First-principles data

| crystal | symmetry | case | theory | E(1+/0) - E_VBM [eV] | E_CBM - E(1+/0) [eV] | E(0/1-) - E_VBM [eV] | E_CBM - E(0/1-) [eV] |
|---|---|---|---|---|---|---|---|
| RbAgSe4 | P2_12_12_1 | Sb(Se) defect, 4a position with (x, y, z) = (0.14, 0.36, 0.82) | r2SCAN+rVV10 with HSE06 band edges | 0.55 | 1.40 | 1.12 | 0.82 |